Simulation summary

[r²SCAN+rVV10] a-Nb₂O₅, reaction Nb-O + HCl → Nb-Cl + H-O of one molecule with one Nb-O bond, before the molecule approaches to attack Nb with 6 O neighbours, at one 1.79 Å bond chosen for a low-lying transition state, the departing O joined to 2 Nb at 144° to the bond (remark: a learned potential made the glass): q_Bader(attacked Nb) = 2.87 e, Bader charge q(O) of the leaving atom = -1.08 e